Computed values

## Pca2₁ Hf₀.₅Zr₀.₅O₂ with 6.25% Na on cation sites, compensated by vacancies on 4.69% of O sites, cell and ions relaxed to zero stress, single Hf₁₅Zr₁₅Na₂O₆₁ SQS cell
r²SCAN+rVV10 results
effective coordination number of Na: 5.2
mean bond length of Na: 2.295 Å
effective coordination number of Hf: 6.4
mean bond length of Hf: 2.119 Å
effective coordination number of Zr: 6.5
mean bond length of Zr: 2.137 Å